First-principles data

## diamond cubic Si in Fd-3m, interstitial F next to interstitial O, net spin 0 μB at charge +1 and 1 μB at charge 0
HSE06 hybrid DFT results
remark: one charge is never the lowest (negative U)
transition level above valence band (+1/0): 1.06 eV
transition level below conduction band (+1/0): 0.08 eV

## bixbyite indium sesquioxide, indium-site molybdenum paired with indium-site zinc, lowest-energy configuration for each charge state
r2SCAN meta-GGA results
remark: not checked against measurements
transition level above valence band (+2/+1): 1.46 eV
pressure coefficient of the transition level's height above the valence band (+2/+1): -12 meV/GPa
pressure coefficient of the transition level's depth below the conduction band (+2/+1): 45 meV/GPa

## β-trisilicon tetranitride in P6_3/m, silicon-site hafnium paired with an oxygen interstitial defect, overall spin moment 1 μB when the defect charge is -1, 0 μB when it is -2, metastable arrangement when it is -2
r2SCAN meta-GGA results
remark: one charge is never the lowest (negative U); this method missed its lab check
transition level above valence band (-1/-2): 1.75 eV
transition level below conduction band (-1/-2): 3.24 eV

## isolated K adatom on an unsupported GaSe monolayer
rev-vdW-DF2 results
remark: a shallow level, mostly set by the cell's size; depends on the cell's size; its spin or shape changed in this method; such values missed their lab check
transition level above valence band (+1/0): 1.50 eV
transition level below conduction band (+1/0): 0.36 eV
transition level relative to the vacuum level (+1/0): -4.52 eV

## interstitial W in amorphous SiO2, average of the lowest-energy sites of the cells
r2SCAN meta-GGA results
remark: not checked against measurements; a learned potential made the glass
transition level above valence band (+3/+2): 0.82 eV
transition level above valence band (+2/+1): 1.87 eV
transition level above valence band (+1/0): 3.26 eV

## rhombohedral barium titanium oxide in R3m, titanium-site iridium
r²SCAN with HSE06 band edges results
remark: spin-orbit coupling matters here, and is left out; less sure for a partly filled d or f shell; the host's gap is unsure
transition level above valence band (+3/+2): 0.78 eV
transition level below conduction band (+3/+2): 3.18 eV

## ordered PbZr0.5Ti0.5O3 in R3m, gold interstitial defect
r²SCAN with HSE06 band edges results
remark: a lower state may be missing; spin-orbit coupling matters here, and is left out; less sure for a partly filled d or f shell; the host's gap is unsure
transition level above valence band (+3/+1): 1.51 eV
transition level below conduction band (+3/+1): 2.37 eV
transition level above valence band (+1/-1): 2.71 eV
transition level below conduction band (+1/-1): 1.17 eV

## paratellurite (tellurium(IV) oxide), tellurium-site erbium
DD-RSH-CAM results
remark: the host's gap may be too wide; this method missed its lab check; 4f levels left out
transition level above valence band (+3/+2): 0.57 eV
transition level below conduction band (+3/+2): 4.40 eV
transition level above valence band (+2/-1): 1.43 eV
transition level below conduction band (+2/-1): 3.54 eV